First-principles data

- tetragonal ZrSiSe4 (I4_1/a, No. 88): HSE crystal density 5.500 g/cm³, average distance from each atom to its closest neighbor 2.379 angstrom, cell length a 6.158 angstrom, c-axis lattice parameter 13.86 angstrom, mean radius of the first coordination shell around the selenium site 2.310 angstrom
- triclinic C8H5ClP4 (P-1, No. 2): PET-OMat-S+D3(BJ) (machine-learned potential) isotropic shear modulus μ (Hill approximation) 12.79 GPa, Hill-averaged Young's modulus 29.56 GPa, ν_VRH 0.156